First-principles data

Compound	Space group	Case	Method	Result
NbTa3Ge4	Pmmm	on the lattice of NbTa3Si4	DFT (PBE)	calculated energy band gap 0.00 eV
CSi3	R3m, No. 160	-	DFT (PBEsol)	lowest Γ-point phonon frequency excluding acoustic modes (imaginary reported as negative) 137.0 cm-1